Computed values

With r2SCAN-D4//ωB97X-D3(BJ), we obtain for the gas-phase dissociative ionization e⁻ + BCl2(dmae) → BCl(dmae) + Cl⁺ + 2 e⁻ (dmae: 2-dimethylaminoethoxo) (remark: not checked against measurements) a minimum energy thermochemically required for the reaction at 0 K of 18.00 eV.

Calculations on the gas-phase dissociative ionization e⁻ + Nb(NEt2) → Nb⁺ + NEt2 + 2 e⁻ with r2SCAN-D4//ωB97X-D3(BJ) (remark: not checked against measurements; an atom's spin-orbit lowering may be too small) yield a minimum energy thermochemically required for the reaction at 0 K of 10.36 eV.

With PBE0-D3(BJ)//ωB97X-D3(BJ), we obtain for the gas-phase ion-pair formation e⁻ + SiCl(OSiH3) → SiCl⁺ + SiH3O⁻ + e⁻ (remark: not checked against measurements) a minimum energy thermochemically required for the reaction at 0 K of 9.65 eV.

With CCSD(T)//ωB97X-D3(BJ), we obtain for the dipolar dissociation (DD) channel e⁻ + TaHCl$_{4}$ → Cl⁻ + [TaHCl$_{3}$]⁺ + e⁻ (gas phase) (remark: not checked against measurements) a minimum energy thermochemically required for the reaction at 0 K of 7.77 eV.

Calculations on the gas-phase ion-pair formation e⁻ + AlCl(AsH3) → AlCl⁻ + AsH3⁺ + e⁻ with ωB97M-V//ωB97X-D3(BJ) (remark: not checked against measurements) yield a minimum energy thermochemically required for the reaction at 0 K of 9.77 eV.

With r2SCAN-D4//ωB97X-D3(BJ), we obtain for the dipolar dissociation (DD) channel e⁻ + TeHCl → Cl⁻ + [TeH]⁺ + e⁻ (gas phase) (remark: not checked against measurements) a minimum energy thermochemically required for the reaction at 0 K of 7.97 eV.

With CCSD(T)//ωB97X-D3(BJ), we obtain for the gas-phase dissociative ionization e⁻ + CF2Br2 → CF2Br⁺ + Br + 2 e⁻ a minimum energy thermochemically required for the reaction at 0 K of 11.08 eV.

With B2GP-PLYP-D3(BJ)//ωB97X-D3(BJ), we obtain for the gas-phase ion-pair formation e⁻ + Pd(allyl)(OH) → Pd(OH)⁻ + allyl⁺ + e⁻ (remark: not checked against measurements) a minimum energy thermochemically required for the reaction at 0 K of 9.51 eV.

With PBE0-D3(BJ)//ωB97X-D3(BJ), we obtain for the gas-phase dissociative electron attachment e⁻ + ZnEt2(PMe3) → ZnEt(PMe3) + C2H5⁻ (remark: not checked against measurements) a minimum energy thermochemically required for the reaction at 0 K of 3.08 eV.

With r2SCAN-D4//ωB97X-D3(BJ), we obtain for the gas-phase dissociative electron attachment e⁻ + Co(OMe)2 → Co(OMe)⁻ + OCH3 (remark: not checked against measurements) a minimum energy thermochemically required for the reaction at 0 K of 2.63 eV.

With B2GP-PLYP-D3(BJ)//ωB97X-D3(BJ), we obtain for H-atom loss on electron ionization of gaseous HCN (products: CN⁺ + H + 2 e⁻) (parent molecule: hydrogen cyanide) (remark: this method's mean absolute error is over its lab check's limit) a minimum energy thermochemically required for the reaction at 0 K of 19.52 eV.

Calculations on the electron-induced dipolar dissociation of gaseous Ta(OH)$_{2}$ into Ta(OH)⁺ and OH⁻ with PBE0-D3(BJ)//ωB97X-D3(BJ) (remark: not checked against measurements; a ground state's spin is unsure) yield a minimum energy thermochemically required for the reaction at 0 K of 10.87 eV.